Computed values

When InGaBiAs (P-4m2) (2 + 2 superlattice) is calculated with PET-MAD-S 1.6 (machine-learned potential), the volume is 30.1 Å³/atom. We ran HSE06 on Ag2Cd2GaIn (Pm) (remark: doubtful: it relaxed to a cell whose proportions differ from the given one's by over 8%) and found that its computed VBM–CBM gap is 0.00 eV. When P4Sc2Ti3Zr3 (Pmm2) (1:1 superlattice) is calculated with PBEsol, the N(E) within ~0.4 eV of E_F is 0.678 states/eV per atom. When AuLaO2 (P2/c) is calculated with PBEsol, the computed VBM–CBM gap is 1.02 eV.